Simulation summary

Crystal & Symmetry & Case & Functional & Result \\
\hline
Si & #227 & Au_i at the 30° Shockley partial, Burgers vector 1/6⟨112⟩, line along ⟨110⟩, glide plane (111), core structure: glide set, with its core atoms paired along the line, one defect per 15.4 Å of line & DFT-r2SCAN & nearest-neighbour distance of Au in the bulk, charge state +1 2.45 Å; Löwdin charge of Au in the bulk, charge state +1 0.77 e \\
Ta & #229 & Au_Ta at the 1/2⟨111⟩ screw dislocation, Burgers vector 1/2⟨111⟩, line along ⟨111⟩, one defect per 8.5 Å of line & DFT-PBEsol & distance between Au and its closest neighboring atom in the bulk 2.86 Å; net charge on the gold atom from Löwdin population analysis, in the bulk 0.71 e \\